monoclinic palladium diselenide [C2/c, #15], Cu_{i} by the study of a defect (r2SCAN, against HSE06's band edges) -> defect's formation energy in mid-gap, under the growth that favours it 0.42 eV, interstitial's formation energy in mid-gap, from its element 0.20 eV
β-indium monoselenide [P6_3/mmc, #194], S_{i} by the study of a defect (r2SCAN+rVV10, against HSE06's band edges) -> defect's formation energy in mid-gap, under the growth that favours it 0.69 eV, interstitial's formation energy in mid-gap, from its element -0.21 eV